DFT results

Compound; Space group; Method; Volume per atom [Å³ per atom]
Ni9Pt2Sb; P-3m1; r²SCAN; 12.1
Sc3CsO5; Pnma, #62; r2SCAN+rVV10; 14.2
SnTiSr2N4; I-4, #82; r²SCAN; 16.4
CdMgTe2; I-42d, #122; HSE06+D3; 32.8
MnFe4NiAl4; R3m; r²SCAN; 12.3
Sr4BaO5; R-3m, #166; r²SCAN; 17.9
ZrWMo; Imma; r²SCAN; 18.4
KMnTe2; I-4m2; r²SCAN; 33.6
Al2InP3; Cc, #9; r²SCAN; 22.0
TiSbTe4; Cm, #8; r2SCAN+D4; 29.7
Zr3AcBa2AsO8; Pmma, #51; r²SCAN; 16.6
Pb2Hf3C2; C2/m, #12; r²SCAN; 18.8
Ti5Pt2AuC4; P-3m1; r²SCAN; 12.3
IrInMg2TeO8; C2, #5; r²SCAN; 12.0
Hg2AgZr5; P42/mcm, #132; GGA-PBEsol; 20.4
NbW2SeS4Cl; R3m; r2SCAN+rVV10; 18.9